DFT results

When MgMoO4·H2O in P-1 is calculated with DFT-r2SCAN, the avg. on-site spring constant k of Mg is 154 N/m, the avg. on-site spring constant k of Mo is 995 N/m, the avg. on-site spring constant k of O is 337 N/m and the avg. on-site spring constant k of H is 279 N/m.
We ran DFT-r2SCAN on ThOs2Si2 in I4/mmm and found that its avg. on-site spring constant k of Th is 108 N/m, its avg. on-site spring constant k of Os is 279 N/m and its avg. on-site spring constant k of Si is 220 N/m.
When AlVO4 in C2/m is calculated with DFT-r2SCAN, the avg. on-site spring constant k of Al is 315 N/m, the avg. on-site spring constant k of V is 630 N/m and the avg. on-site spring constant k of O is 281 N/m.
When HgCd4Se5 in R3m is calculated with r²SCAN+rVV10, the avg. on-site spring constant k of Hg is 69 N/m, the avg. on-site spring constant k of Cd is 89 N/m and the avg. on-site spring constant k of Se is 115 N/m.
We ran DFT-r2SCAN on YCuO3 in Pbcm and found that its avg. on-site spring constant k of Y is 187 N/m, its avg. on-site spring constant k of Cu is 426 N/m and its avg. on-site spring constant k of O is 209 N/m.
When BaAgSeF in P4/nmm is calculated with DFT-r2SCAN, the avg. on-site spring constant k of Ag is 33 N/m, the avg. on-site spring constant k of Ba is 90 N/m, the avg. on-site spring constant k of Se is 75 N/m and the avg. on-site spring constant k of F is 58 N/m.
We ran DFT-r2SCAN on rubidium hexafluorozirconate in P-3m1 and found that its avg. on-site spring constant k of Rb is 33 N/m, its avg. on-site spring constant k of Zr is 486 N/m and its avg. on-site spring constant k of F is 105 N/m.
When BiMg2InO6 in R3 is calculated with DFT-r2SCAN, the avg. on-site spring constant k of Bi is 466 N/m, the avg. on-site spring constant k of Mg is 163 N/m, the avg. on-site spring constant k of In is 256 N/m and the avg. on-site spring constant k of O is 191 N/m.
We ran r²SCAN+rVV10 on Se2S in C2 and found that its avg. on-site spring constant k of Se is 115 N/m and its avg. on-site spring constant k of S is 120 N/m.
When LiTlO2 in I41/amd is calculated with DFT-r2SCAN, the avg. on-site spring constant k of Li is 25 N/m, the avg. on-site spring constant k of Tl is 229 N/m and the avg. on-site spring constant k of O is 109 N/m.
When caesium hexafluorotitanate in P-3m1 is calculated with DFT-r2SCAN, the avg. on-site spring constant k of Cs is 36 N/m, the avg. on-site spring constant k of Ti is 492 N/m and the avg. on-site spring constant k of F is 114 N/m.
We ran DFT-r2SCAN on AuSbO4 in Cc and found that its avg. on-site spring constant k of Au is 435 N/m, its avg. on-site spring constant k of Sb is 480 N/m and its avg. on-site spring constant k of O is 232 N/m.
When cerous formate in R3m is calculated with r²SCAN+U, the avg. on-site spring constant k of Ce is 188 N/m, the avg. on-site spring constant k of H is 222 N/m, the avg. on-site spring constant k of C is 926 N/m and the avg. on-site spring constant k of O is 414 N/m.
We ran r²SCAN+U on MgFeCr4O8 in Cm and found that its avg. on-site spring constant k of Mg is 192 N/m, its avg. on-site spring constant k of Fe is 156 N/m, its avg. on-site spring constant k of Cr is 376 N/m and its avg. on-site spring constant k of O is 238 N/m.
When Ca3Ga2Si3O12 garnet is calculated with DFT-r2SCAN, the avg. on-site spring constant k of Ca is 164 N/m, the avg. on-site spring constant k of Ga is 266 N/m, the avg. on-site spring constant k of Si is 686 N/m and the avg. on-site spring constant k of O is 286 N/m.
We ran r²SCAN+U on La7Mo7O30 in R-3 and found that its avg. on-site spring constant k of La is 159 N/m, its avg. on-site spring constant k of Mo is 639 N/m and its avg. on-site spring constant k of O is 212 N/m.